Calculated properties

| crystal | space group | theory | result |
|---|---|---|---|
| Bi3(Se2O5)(SeO3)3F | P21 | r2SCAN + SOC | spin splitting ΔEVB 4 meV; spin-orbit-induced spin splitting in the conduction band 65 meV; k-linear conduction-band spin-splitting coefficient 0.45 eV Å |
| tetragonal V₃WCr₄ | P4/mmm | r²SCAN | d ln M/d ln V 5.87; bulk modulus (K) 170 GPa |